Task: estimate the DFT-PBEsol result for La4N4STe3Ti2 (#38).
Answer: E_mix (ref. La2TiN2S2 and La2TiN2Te2, both I4/mmm) 17.38 meV atom⁻¹

Q: What does PET-MAD-S 1.6 (machine-learned potential) give for La5TlSeS3 (Cm)?
A: The S-wave velocity of the polycrystalline material is 2.300 km/s and the elastic-constant Debye temperature T_D is 252.8 K.